First-principles data

According to r2SCAN+D3(BJ), MgHfO3 [R-3] (remark: doubtful) has an orientationally averaged effective hole mass (harmonic average) of 2.127 m_e.

According to HISS, tetragonal Al<sub>3</sub>C<sub>4</sub>Y<sub>5</sub> [P4/mbm] has a density of states within about 0.4 eV of the Fermi energy of 0.207 states/eV per atom.

Experimentally, undoped MgSiO3 (enstatite, Pbca) has a band gap of 8.8 eV (300 K, normal-incidence specular reflectance). At the HSE level, selenium at the silicon position in post-perovskite magnesium metasilicate (dopant: Se, 16.7%) shows a calculated largest eigenvalue gap in the neighborhood of the Fermi level of 3.975 eV and a calculated ε(lowest unoccupied) − ε(highest occupied) of 3.975 eV.

At the r²SCAN level, a (100)-oriented surface of tetragonal Ga<sub>3</sub>Re [P4<sub>2</sub>/mnm] (12.9 Å slab) (remark: doubtful: it includes the strain energy of another functional's geometry) shows an E<sub>surf</sub> of 1.81 J/m2.